DFT results

Formula & Symmetry & System & Method & Remark & Result \\
\hline
substitutional Sc at the Ir site 4.4 Å below the Al/Ir-terminated IrAl(110) surface & - & - & rev-vdW-DF2 & this method missed its lab check on pure metals & substitution energy (Sc taken from solid Sc, Ir returned to solid Ir) 1.26 eV \\
Sr-Ge codoped zincblende GaN with 12.5% and 12.5% of the cations replaced, respectively & - & zero external stress, random alloy modelled by one Ga36Sr6Ge6N48 SQS & r²SCAN+rVV10 & not checked against measurements & lattice constant a 4.606 Å \\
β-silicon nitride & - & C-on-N substitution paired with a B-on-Si substitution (C_N–B_Si), nitrogen site having 3 silicon neighbours, mean distance 1.73 Å, excess of spin-up over spin-down worth 1 μB at charge +1 and 0 μB at charge 0 & HSE06 & such values missed their lab check & effective phonon energy (charge +1, along the +1/0 configuration coordinate) 50 meV; relaxation energy (charge 0, from the geometry of charge +1) 1.58 eV; Huang Rhys factor (charge 0, from the geometry of charge +1) 21; effective phonon energy (charge 0, along the +1/0 configuration coordinate) 71 meV; emission width at 0 K (electron capture at charge +1) 0.49 eV \\
adsorbate-free Ge(100) with tilted dimers in a p(2×2) arrangement & - & band of the Ge-Si stretch of Si bonded to three C and Ge (mixed with the motion of the slab's own bonds; one mode per cell) at the reacting site after the step SiMe3(NMe2) → SiMe3* + NMe2*, supercell cross-section 1.3 nm² & r²SCAN+rVV10 & the product may have lower forms & harmonic wavenumber 345 cm-1; harmonic wavenumber with D in place of H 325 cm-1 \\
sapphire (alumina) & - & Cl-on-O substitution paired with a Ca-on-Al substitution (Cl_O–Ca_Al), charge +1, spin 1/2, about C1 symmetry, nucleus: O with 4 Al at 1.84 to 1.98 Å, 2.76 Å from the atom with the most spin & HSE06 & - & principal ¹⁷O hyperfine value (smallest in size) 0.41 MHz; principal ¹⁷O hyperfine value (middle in size) 0.44 MHz; principal ¹⁷O hyperfine value (largest in size) -12.6 MHz; core-polarization part of the isotropic ¹⁷O hyperfine coupling 3.41 MHz \\
Si3N4/Si(001) interface & - & N vacancy (charge -1; 3.2 Å into the amorphous Si3N4 from the interface; nearest its centre are Si at 0.8 Å, Si at 1.7 Å and Si at 2.3 Å) in a stack & PBEsol on HSE06 geometries & atoms' shifts narrowly missed their lab check; one small model of the interface & initial-state Si 2p binding-energy shift caused by the defect (one atom 0.8 Å from the defect's centre) -1.30 eV; initial-state Si 2p binding-energy shift caused by the defect (one atom 1.7 Å from the defect's centre) -0.32 eV; initial-state Si 2p binding-energy shift caused by the defect (one atom 2.3 Å from the defect's centre) -1.19 eV; initial-state N 1s binding-energy shift caused by the defect (one atom 2.4 Å from the defect's centre, the lower in value of 2 sorts there) -0.31 eV; initial-state N 1s binding-energy shift caused by the defect (one atom 2.4 Å from the defect's centre, the higher in value of 2 sorts there) -0.23 eV; initial-state N 1s binding-energy shift caused by the defect (one atom 2.5 Å from the defect's centre) 0.03 eV \\
reaction Co(tmeda)Cl2(g) + HCHO(g) → Co(s) + CH3N(CH3)CHCHN(CH3)CH3(g) + CO(g) + H2(g) + 2 HCl(g) & - & tmeda: tetramethylethylenediamine & r²SCAN+rVV10//rev-vdW-DF2 & this method missed its lab check, putting depositions too far uphill & electronic reaction energy 3.14 eV; reaction free energy with each gas at 1 bar (200 °C) 0.71 eV; reaction free energy with each gas at 1 bar (300 °C) 0.29 eV; reaction free energy with each gas at 1 bar (400 °C) -0.12 eV \\
Cl/Si0.5Ge0.5(100)-(2×1) at a coverage of one Cl on each dimer atom & - & etch step (*Ge)2SiCl2 → the surface without it + SiCl2(g) (SiCl2 leaving; once the site has reacted with 1 HCl), at the Si that starts bonded to Cl at 2.05, Cl at 2.07, Ge at 2.40 and Ge at 2.41 Å, whose 2.41 Å bond breaks, whose 2.40 Å bond breaks, 1.22 nm² cell & HSE06-D3(BJ)//r²SCAN+rVV10 & not checked against measurements; includes the strain of a crowded layer; one random arrangement of the alloy & reaction energy (to the adsorbed products, before desorption) 1.90 eV \\
shorted MIM structure with tantalum-terminated TaN(111) plates and a (100)-oriented P42/nmc ZrO2 dielectric & - & film of 8 cation layers held to the polar phase's cell, pseudocubic indexing, 4-fold axis in-plane and aligned with the polar phase's long axis, rock-salt (B1) TaN in-plane strained to the film, abrupt, single domain & r²SCAN+rVV10 & not checked against measurements; an electrode reconstructed; an electrode reconstructed in the reference capacitor & energy relative to the same capacitor with a polar film 0 meV per formula unit; part of the energy relative to the polar capacitor that comes from the two interfaces and the field -0.32 J/m² \\
CH3CH2OH* → CH3CH2O* + H* on Mo(110) precovered with 3.6 PF3/nm² & - & cell cross-section 1.12 nm^2 & rev-vdW-DF2 & this method missed its lab check on clean surfaces' barriers; any barrier to entering the layer is left out & energy of the transition state relative to the gas-phase reactant -0.95 eV \\
reaction Ru(CH2CHCH2)2(cod)* → Ru(CH2CHCH2)(CH2CCH2)(cod)* + H* on Ru(0001) precovered with 7.5 CO per nm² & - & 1.59 nm² cell, cod: 1,5-cyclooctadiene & harmonic transition-state theory on rev-vdW-DF2 & this method missed its lab check on clean surfaces' barriers; may be too fast, as any rise to the separated fragments isn't counted & log10 of the forward rate constant in s⁻¹ (200 °C) 9.1; log10 of the forward rate constant in s⁻¹ (300 °C) 9.8; log10 of the forward rate constant in s⁻¹ (400 °C) 10.3 \\
gas-phase dissociation Co(tBu-dad)2⁺ → Co(tBu-dad) + tBu-dad⁺ & - & tBu-dad: 1,4-di-tert-butyl-1,4-diazabutadiene & ωB97M-V//ωB97X-D3(BJ) & not checked against measurements; spin-contaminated; a ground state's spin is unsure & dissociation energy at 0 K 6.34 eV \\
amorphous SiO2 with 4.1 OH groups/nm² & - & Ru atom (bonded to 2 O of the surface) of the adsorbed product of the step O-H* + O-Ru(C5H5)* → (O)2Ru* + CpH (earlier: RuCp2 binds at O-H and loses Cp as CpH), coverage = 0.69/nm2 & r²SCAN ΔSCF on r²SCAN+rVV10 geometries & its lab check passed, but had no case like this; one small patch, and a learned potential made the glass; the surface is metastable, as it has a lower form; its calibration, in a metal, may not carry over; the product may have lower forms; less sure, as electrons probably drifted into a level that the hole pulls down; about the mean of a spin-split line; functionals disagree widely; less sure for a transition metal in a compound & core-level Ru 3d5/2 binding energy (from the vacuum level of the adsorbate-free surface, calibrated to one measured line) 289.23 eV \\
polar o-Hf0.5Zr0.5O2 with 12.5% of the cations replaced by Ti & - & in-plane cell vectors of the polar phase's (111) plane scaled by 0% biaxial strain, own orientation of lowest energy, one special quasi-random Hf14Zr14Ti4O64 cell & HSE06 on r²SCAN+rVV10 geometries & not checked against measurements & computed band gap (counting any defect levels) 4.61 eV \\
amorphous In-Ga-Zn oxide (In:Ga:Zn = 1:3:2) & - & O atom (bonded to 2 Ga and 2 Zn; 3.32 Å from the defect) at an O vacancy (charge +2; the missing O was bonded to 1 In, 1 Ga and 2 Zn; nearest metals Ga at 2.0 Å, Zn at 2.1 Å, Zn at 2.5 Å, In at 2.7 Å and Ga at 3.5 Å) & HSE06 on r²SCAN geometries & such values missed their lab check; a learned potential made the glass; includes a lasting rearrangement of the glass & quadrupole coupling C_Q of ¹⁷O 2.42 MHz \\
monoclinic hafnium oxide & P21/c & Sr-on-Hf substitution paired with a F-on-O substitution (Sr_Hf–F_O), charge 0, spin 1/2, on the O site with 3 Hf at a mean 2.08 Å, about C1 symmetry, nucleus: O with 1 O at 2.09 Å and 4 Hf at 2.19 to 2.43 Å, 2.09 Å from the atom with the most spin & HSE06 & this charge is never the stable one & net p spin on the atom (in its PAW sphere) 0.348 electrons \\